[PBEsol on HSE06 geometries] monoclinic HfO2 (P21/c), C on O's site next to Sc on Hf's site, charge +2, spin 1/2, on the O site with 3 Hf at a mean 2.08 Å, about C1 symmetry, nucleus: Sc with 6 O at 2.04 to 2.24 Å and 1 C at 2.65 Å, part of the defect, 2.65 Å from the atom with the most spin (remark: transition-metal guests' couplings missed their lab check): isotropic ⁴⁵Sc hyperfine coupling a = -3.13 MHz, axial ⁴⁵Sc hyperfine coupling b (A∥ = a + 2b) = -0.75 MHz